Q: What does r²SCAN-L give for Zr2PtAl3 (space group P3m1) (on the lattice of Ti2PtAl3)?
A: The DOS near EF (about ±0.2 eV) is 0.751 states/eV per atom.

Task: estimate the HSE03 result for tetragonal Cu2TaMg (space group P4/mmm).
Answer: DOS near EF (about ±0.2 eV) 0.500 states/eV per atom and mean carrier speed at the Fermi energy 6.349 10⁵ m/s